Calculations on cleavage through a sheet of interstitial H in the (100) plane of Cu [Fm-3m] (3.92 H per nm² or 1 per 4 primitive cells of the plane, neutral cell, cut between atomic planes 1.79 Å apart) with r2SCAN yield a cleavage stress σ at an opening of 2.2 Å (unrelaxed) of 4.42 GPa.